Simulation summary

Calculations on ZnAg<sub>2</sub>SiTe<sub>4</sub> [I-4] with B1WC yield a volume per atom of 29 Å³/atom.
Calculations on MgNaRb<sub>2</sub>F<sub>6</sub> [Fm-3m] with mBEEF yield a volume per atom of 16 Å³/atom.